1. In-Ga-Zn oxide (amorphous, 1:4:1 metal atomic ratio), O atom (bonded to 2 Ga and 1 Zn; to 1 In, 2 Ga and 1 Zn without the defect; 3.89 Å from the defect) at an O vacancy holding one H (charge -1; as H on metal; the missing O was bonded to 1 In, 1 Ga and 2 Zn; nearest metals Zn at 1.9 Å, Zn at 2.0 Å, Ga at 2.2 Å, In at 2.2 Å and Ga at 3.4 Å): HSE06 on r2SCAN geometries (remark: such values missed their lab check; a learned potential made the glass; metals trap two of the electrons, and in HSE06 such forms are almost never as stable as charge +1; includes a lasting rearrangement of the glass; the sign means little, as η is near 1) quadrupole coupling C_Q of ¹⁷O 4.10 MHz
2. NbAs (I41md), free-standing 0.69 nm thick (100) film, 4 atomic layers, with 2.4 Cl atoms/nm² adsorbed in an ordered layer on the top face, 300 K, current along [010]: PBEsol on rescaled r2SCAN geometries (remark: not checked against measurements; a slightly lower magnetic state may exist) ballistic conductance per width (Fermi level shifted by -0.2 eV) 3.29 G₀/nm, ballistic conductance per width (Fermi level shifted by -0.1 eV) 3.04 G₀/nm, ballistic conductance per width (Fermi level shifted by +0.1 eV) 3.45 G₀/nm, ballistic conductance per width (Fermi level shifted by +0.2 eV) 2.75 G₀/nm
3. TS for the homogeneous vapor-phase exchange of ligands that converts WO2Cl2 and SiH2I2 into WO2ClI and SiH2ClI, singlet-state reaction: ωB97X-D3(BJ) W-Cl distance (breaking bond) 2.57 Å, W-Cl Mayer bond order (breaking bond) 0.47, Si-I distance (breaking bond) 2.71 Å, Si-I Mayer bond order (breaking bond) 0.64, W-I distance (forming bond) 2.72 Å, W-I Mayer bond order (forming bond) 0.71
4. O diffusion along the Σ17 (410)[001] symmetric tilt grain boundary in fcc Cu: DFT (r2SCAN) (remark: this method missed its lab check) activation energy including any defect formation (along [001]) 0.43 eV, activation energy including any defect formation (along [1-40]) 1.33 eV, activation energy in the easiest direction minus the bulk's -0.17 eV, activation energy in the easiest direction minus the bulk's, plus the segregation energy -1.48 eV